Calculated properties

According to DFT-LDA, a neutral O interstitial in AgHg2InS4 [I-42m] (32-atom cell) has a calculated gap between filled and empty levels of 0.114 eV. According to HSE, a neutral Va_As center in trigonal Ga6N2P3As [P3m1] (48-atom supercell) has a calculated gap between filled and empty levels of 0.000 eV. According to DFT-LDA, a neutral H_i center in tetragonal Tl2HgSiTe4 [I-42m] (32-atom supercell) (remark: doubtful: the moment doesn't fit the electron count, so bands are partly filled on this k-mesh) has a calculated gap between filled and empty levels of 0.000 eV. According to GW (G0W0 from r2SCAN), a P_Te center in orthorhombic Y2Se2Te [Immm] (substitution level 1/7) has a calculated gap between filled and empty levels of 1.343 eV.